First-principles data

r2SCAN + T-matrix and Boltzmann transport run on monoclinic Ga2O3, S(O), threefold O site, two Ga_oct neighbors, charge +2, off-center S, free-carrier scattering neglected, 1e20 cm⁻³ defects, directional average (remark: this method missed its lab check on dopants that give free carriers; the defect's scattering is probably a little low) finished: κL (300 K, boundary MFP 20 nm) = 5.04 W m-1 K-1, κL (300 K, boundary MFP 100 nm) = 7.82 W m-1 K-1, κL (300 K, boundary MFP 1000 nm) = 11.8 W m-1 K-1
r2SCAN + T-matrix and Boltzmann transport run on 4H-SiC, Cl(C), 4H polytype, C(h) site, q = -1, no phonon-carrier scattering, directionally averaged (remark: this method missed its lab check on dopants that give free carriers; the defect's scattering is probably a little low) finished: phonon thermal conductivity at 300 K and a defect density of 1 × 10¹⁷ cm⁻³ = 428 W m-1 K-1, κ_lat(300 K) at a defect concentration of 1×10¹⁸ cm⁻³ = 418 W m-1 K-1, lattice thermal conductivity at 300 K for a defect concentration of 1 × 10¹⁹ cm⁻³ = 356 W m-1 K-1, κph (T = 300 K, N_def = 1 × 10²⁰ cm⁻³) = 215 W m-1 K-1, lattice thermal conductivity κL (300 K, 1e21 defects/cm³) = 103 W m-1 K-1
r2SCAN + T-matrix and Boltzmann transport run on rhombohedral GaInZnO4 (space group R3m, No. 160), Na(In), ordered model, q = -2, n_def = 1×10²⁰ cm⁻³, without phonon-carrier scattering (remark: this method missed its lab check on dopants that give free carriers; the defect's scattering is probably a little low; the change in the bonds probably reaches beyond the atoms calculated; the real, disordered material conducts heat much less well) finished: c-axis lattice thermal conductivity κL at 300 K = 15.5 W m-1 K-1
r2SCAN + T-matrix and Boltzmann transport run on zinc-blende GeSi (space group F-43m), interstitial Fe, ordered model, charge +1, 3 unpaired electrons, no free-carrier scattering, 1e20 defects/cm³ (remark: this method missed its lab check on dopants that give free carriers; leaves out scattering by the defect's spin or reorientation; rough, as its electronic state depends on the k-points; the real, disordered material conducts heat much less well) finished: LTC at 300 K with the defect modelled as massless and altering only the interatomic force constants = 77.0 W m-1 K-1
HSE06 (partly with r2SCAN force constants) + T-matrix and Boltzmann transport run on wurtzite ZnO (space group P63mc, No. 186), Ce(Zn), defects of charge +2 at 1×10²⁰ cm⁻³, no scattering by free electrons or holes, mean over crystal directions (remark: the same calculation in r2SCAN missed its lab check on dopants that give free carriers; the defect's scattering is probably a little low) finished: phonon thermal conductivity at 300 K with defect-induced force-constant changes but no mass difference = 28.5 W m-1 K-1
HSE06 (partly with r2SCAN force constants) + T-matrix and Boltzmann transport run on c-In2O3, Se(O), defect charge +4, off-center Se resembling an interstitial next to a vacancy, scattering by free carriers excluded, 1e20 defects per cm³ (remark: the same calculation in r2SCAN missed its lab check on dopants that give free carriers; the defect's scattering is probably a little low) finished: κL (300 K, boundary MFP 20 nm) = 2.61 W m-1 K-1, κL (300 K, boundary MFP 100 nm) = 3.40 W m-1 K-1, κL (300 K, boundary MFP 1000 nm) = 4.83 W m-1 K-1
PBEsol (partly with r2SCAN force constants) + T-matrix and Boltzmann transport run on β-Si3N4, Zn(Si), neutral defect with 2 unpaired electrons, directionally averaged (remark: the same calculation in r2SCAN missed its lab check; leaves out scattering by the defect's spin or reorientation; may not be converged in the phonon mesh; rough, as it's largely extrapolated to long waves; this method makes the pure crystal's conductivity far too high; the force constants are rough; sensitive to a small gap between the defect's levels) finished: lattice thermal conductivity κL (300 K, 1e21 defects/cm³) = 18.5 W m-1 K-1
r2SCAN + T-matrix and Boltzmann transport run on cubic AlSb, S(Sb), defects of charge +1 at 1 × 10²⁰ cm⁻³, no scattering by free electrons or holes (remark: this method missed its lab check on dopants that give free carriers; the defect's scattering is probably a little low) finished: κL (300 K, boundary MFP 20 nm) = 4.57 W m-1 K-1, κL (300 K, boundary MFP 100 nm) = 9.73 W m-1 K-1, κL (300 K, boundary MFP 1000 nm) = 19.3 W m-1 K-1
r2SCAN + T-matrix and Boltzmann transport run on ZnTe (space group F-43m), P on Te's site, charge -1, no free-carrier scattering, 1e20 defects/cm³ (remark: this method missed its lab check on dopants that give free carriers; the defect's scattering is probably a little low) finished: κL (300 K, boundary MFP 20 nm) = 2.61 W m-1 K-1, κL (300 K, boundary MFP 100 nm) = 5.27 W m-1 K-1, κL (300 K, boundary MFP 1000 nm) = 10.2 W m-1 K-1
r2SCAN + T-matrix and Boltzmann transport run on wurtzite GaN (space group P63mc, No. 186), Cu(Ga), charge state 0, 2 unpaired spins, defect concentration 1e20 cm⁻³, isotropic average (remark: this method missed its lab check; leaves out scattering by the defect's spin or reorientation; rough, as its electronic state depends on the k-points) finished: κL (300 K, boundary MFP 20 nm) = 17.3 W m-1 K-1, κL (300 K, boundary MFP 100 nm) = 38.9 W m-1 K-1, κL (300 K, boundary MFP 1000 nm) = 71.2 W m-1 K-1